First-principles data

Q: What does GGA-PBEsol give for Nb4Ti2ZrHfGe4 [Amm2, #38] (at a pressure of 4 GPa)?
A: The density of states within about 0.4 eV of the Fermi level is 0.530 states/eV per atom.

Task: estimate the mBEEF result for LaTaN2O [Fmmm] (remark: doubtful).
Answer: mean electron mass 0.38 m_e

Q: What does HSE give for In2CS [I-42d, #122] (+4.5% [110] uniaxial strain, lateral dimensions fixed)?
A: The calculated smallest direct gap is 1.229 eV, the median energy of the optical transitions is 5.633 eV, the energy relative to the unstrained cell is 17.60 meV/atom and the uniaxial stress, positive in tension is 5.893 GPa.

Task: estimate the r²SCAN result for PdMn2Cr [Fm-3m, #225] (remark: doubtful: the cell is unstable against strain in DFT).
Answer: shear modulus (Hill average) 39.59 GPa, Young's modulus (Hill average) 106.2 GPa, elastic constant C11 133.7 GPa, elastic constant C12 100.4 GPa, elastic constant C44 69.77 GPa and Poisson's ratio (Hill average) 0.341

Q: What does PBE+U give for LiEuGe2 [Pnma]?
A: The net moment is 0.00 μB/atom.

Q: What does r²SCAN give for AlSc2Sb [Cmcm, #63] (same cell size and shape as Sc2SnSb)?
A: The density of states within about 0.2 eV of the Fermi level is 0.499 states/eV per atom, the shear modulus (Hill average) is 34.27 GPa, the Young's modulus (Hill average) is 85.46 GPa, the Poisson's ratio (Hill average) is 0.247, the longitudinal speed of sound in a polycrystal is 5.039 km/s and the transverse speed of sound in a polycrystal is 2.921 km/s.

Q: What does r²SCAN give for In2Sn7 [P-31m] (+1% biaxial strain in the (0001) plane)?
A: The calculated band gap is 0.00 eV.

Task: estimate the r²SCAN result for In4Ti2Ca [I4/mmm, #139].
Answer: lattice constant a 7.402 Å, lattice constant c 5.654 Å, density 6.379 g/cm³ and mean distance to the nearest neighbour 2.959 Å